Crystal, Case, Functional, Remark, Peak cross-section of the O K-edge absorption (1st of 3 peaks) [Mb], Peak cross-section of the O K-edge absorption (2nd of 3 peaks) [Mb], Peak cross-section of the O K-edge absorption (3rd of 3 peaks) [Mb]
amorphous InGaZnO4 (cooled at 3 K/ps), "O atom (neighbours Ga at 1.86 Å (which has 4 O), Ga at 1.89 Å (4 O), In at 2.17 Å (4 O); 2.4 Å from the defect) at an O vacancy (charge 0; the missing O was bonded to 2 In and 1 Ga; nearest metals In at 1.4 Å, In at 2.3 Å, Ga at 2.4 Å, In at 3.1 Å and Zn at 3.2 Å), 1 eV broadening, energy scale calibrated to ZnO's measured peak", r2SCAN with half a core hole, not checked against measurements; a learned potential made the glass, 1.12, 1.10, 0.48